First-principles data

PBEsol (partly with r2SCAN force constants) + T-matrix and Boltzmann transport predicts that Zn-site Zr (Zr_Zn) in rhombohedral indium gallium zinc oxide in R3m, rhombohedral (ordered model, q = +2, n_def = 1×10²⁰ cm⁻³, T = 300 K, BTE-RTA without phonon-carrier scattering) (remark: the same calculation in r2SCAN missed its lab check on dopants that give free carriers; the defect's scattering is probably a little low; the real, disordered material conducts heat much less well) has a phonon mean free path (below which 50% of the heat is carried) of 200 nm.